First-principles data

| crystal | space group | functional | result |
|---|---|---|---|
| KSbS2 | C2/c, no. 15 | r²SCAN+rVV10 | conduction-band density of states effective mass 1.44 m_e; effective electron mass m_n* in the direction of lowest mass 0.41 m_e; maximum directional electron effective mass 4.87 m_e; energy separation to the next conduction band at the CBM 0.10 eV; hole DOS mass 0.89 m_e; effective hole mass m_h* along the direction of smallest mass 0.57 m_e |
| β-HfNCl | - | r²SCAN+D4 | conduction-band density of states effective mass 3.12 m_e; minimum CB to CB+1 separation ΔE_min around the CBM 1.25 eV; effective electron mass m_n* in the direction of lowest mass 0.60 m_e; energy separation to the next conduction band at the CBM 1.27 eV; hole DOS mass 1.30 m_e; minimum splitting between the top two valence bands near the VBM 1.40 eV |
| NaSbSe2 | R-3m | r²SCAN+rVV10 | conduction-band density of states effective mass 0.26 m_e; effective electron mass m_n* in the direction of lowest mass 0.15 m_e; maximum directional electron effective mass 0.99 m_e; energy separation to the next conduction band at the CBM 1.23 eV; hole DOS mass 5.13 m_e; effective hole mass m_h* along the direction of smallest mass 0.66 m_e |
| HfNBr | Pmmn | r²SCAN+D4 | conduction-band density of states effective mass 1.41 m_e; minimum CB to CB+1 separation ΔE_min around the CBM 1.07 eV; effective electron mass m_n* in the direction of lowest mass 0.32 m_e; energy separation to the next conduction band at the CBM 1.16 eV; hole DOS mass 1.36 m_e; minimum splitting between the top two valence bands near the VBM 0.65 eV |